Calculated properties

tetragonal Nb$_2$Ge$_3$ in I4/mmm (in the unit cell of W$_2$Ge$_3$) was studied in r2SCAN, where its bulk resistivity at room temperature equals 40.5 μΩ·cm.
Within LDA, rhombohedral GeAs$_2$S$_4$ in R-3m (remark: doubtful) is found to have a harmonic average of the effective mass of holes over crystal directions of 0.282 m0.